With ωB97X-D3(BJ), we obtain for gaseous AlMeF2⁻ (doublet, anion of: difluoro(methyl)aluminium) a Al-C distance of 2.001 Å, a Al-F distance (center to ligand) of 1.717 Å, a C-Al-F angle of 109 degrees and a F-Al-F angle of 108 degrees.
With ωB97X-D3(BJ), we obtain for the transition state of the gas-phase ligand exchange RuCp2 + AlCl3 → RuCpCl + AlCpCl2 (step 1 of 2 on the singlet surface) a Al-C distance (bond that the reaction forms) of 2.00 Å and a Al-C Mayer bond order (bond that the reaction forms) of 0.74.
Calculations on the AlH(CH3)2···AlH2(CH3) product complex formed by gas-phase ligand exchange between Al(CH3)3 and AlH3 (2S+1 = 1) with ωB97X-D3(BJ) yield a Al-C distance (bond that the reaction breaks) of 3.89 Å, a Al-C Mayer bond order (bond that the reaction breaks) of 0.00, a Al-H distance (bond that the reaction breaks) of 1.73 Å, a Al-H Mayer bond order (bond that the reaction breaks) of 0.48, a Al-H distance (bond that the reaction forms) of 1.75 Å and a Al-H Mayer bond order (bond that the reaction forms) of 0.45.
With ωB97X-D3(BJ), we obtain for gaseous AlMe2(PH3) (name: dimethyl(phosphine)aluminium) a Al-C distance (center to ligand) of 1.976 Å, a Al-P distance of 2.478 Å, a C-Al-C angle of 120 degrees and a C-Al-P angle of 103 degrees.
With PBE0-D3(BJ), we obtain for gaseous AlMe2Cl(py) (py: pyridine) a Al-C distance (centre to ligand) of 1.963 Å, a Al-Cl distance (centre to ligand) of 2.168 Å, a Al-N distance (centre to ligand) of 2.036 Å, an intrinsic atomic orbital charge on the central Al of 1.04 e and a Bader charge on the central Al of 2.37 e.
Calculations on the reactant complex of the gas-phase ligand exchange Ni(CH2CHCH2)Cp + AlCl3 → Ni(CH2CHCH2)Cl + AlCpCl2 (2S+1 = 1) with ωB97X-D3(BJ) (remark: spin-contaminated) yield a Al-C distance (bond that the reaction forms) of 4.14 Å and a Al-C Mayer bond order (bond that the reaction forms) of 0.00.
Calculations on the reactant complex of the gas-phase ligand exchange Ni(CH2CHCH2)Cp + AlH3 → NiH(CH2CHCH2) + AlH2Cp (2S+1 = 1) with ωB97X-D3(BJ) yield a Al-C distance (bond that the reaction forms) of 2.77 Å and a Al-C Mayer bond order (bond that the reaction forms) of 0.30.
Calculations on the transition state of the gas-phase reaction Al(CH3)3 + Si(OH)(OSiH3)3 → Al(CH3)2(OH) + Si(CH3)(OSiH3)3 (singlet path; second reactant: a molecular model of a lone silanol; surface modeled: silica) with ωB97X-D3(BJ) yield a Al-C distance (breaking bond) of 2.42 Å, a Al-C Mayer bond order (breaking bond) of 0.26, a Si-O distance (breaking bond) of 1.89 Å, a Si-O Mayer bond order (breaking bond) of 0.69, a Al-O distance (forming bond) of 1.78 Å and a Al-O Mayer bond order (forming bond) of 0.76.
Calculations on the reactant complex of the gas-phase ligand exchange Al(CH3)2Cl + Al(CH3)2Cl → Al(CH3)Cl2 + Al(CH3)3 (2S+1 = 1) with ωB97X-D3(BJ) yield a Al-C distance (bond that the reaction forms) of 4.22 Å and a Al-C Mayer bond order (bond that the reaction forms) of 0.00.
With ωB97X-D3(BJ), we obtain for an intermediate of the gas-phase ligand exchange Ni(CH2CHCH2)Cp + AlI3 → NiCpI + Al(CH2CHCH2)I2 (singlet, with both the old and the new bonds) a Al-C distance (bond that the reaction forms) of 1.98 Å and a Al-C Mayer bond order (bond that the reaction forms) of 0.98.
With ωB97X-D3(BJ), we obtain for an intermediate of the gas-phase ligand exchange Pt(CH3)2(cod) + AlH3 → PtH(CH3)(cod) + AlH2(CH3) (singlet, with both the old and the new bonds; cod: 1,5-cyclooctadiene) a Al-C distance (bond that the reaction forms) of 2.07 Å and a Al-C Mayer bond order (bond that the reaction forms) of 0.73.
Calculations on gaseous AlMe2(StBu)⁻ (doublet, anion of: (tert-butanethiolato)dimethylaluminium) with ωB97X-D3(BJ) yield a Al-C distance (center to ligand) of 2.004 Å, a Al-S distance of 2.309 Å, a C-Al-C angle of 110 degrees, a smallest C-Al-S angle of 102 degrees and a largest C-Al-S angle of 112 degrees.